Computed values

With PBEsol+DMFT, we obtain for 2H-chromium disulfide a calculated bandgap energy of 0.67 eV.
Calculations on germanium dioxide (GeO2) [#61] (using the TiO2 cell parameters) with PBEsol (remark: doubtful) yield a static dielectric constant of 18.1. Measurements on unstrained GeO2 (phase not stated) find a static permittivity of 7.44 (in the basal plane, 298 K, infrared).